Formula	Symmetry	Method	Calculated E_onset − E_g [eV]	Photon energy at which the direct absorption coefficient reaches 10 μm⁻¹ [eV]	α_dir(589 nm) [per μm]	η_max of an ideal 0.5 μm thick solar cell (direct transitions only) [%]
tetragonal CaSiAs2	I-42d	r²SCAN shifted to the HSE06 gap	0.82	2.76	0.00	8.9
rhombohedral thallium triiodide	R-3m	r²SCAN+rVV10 shifted to the HSE06 gap	0.56	1.97	14	15.9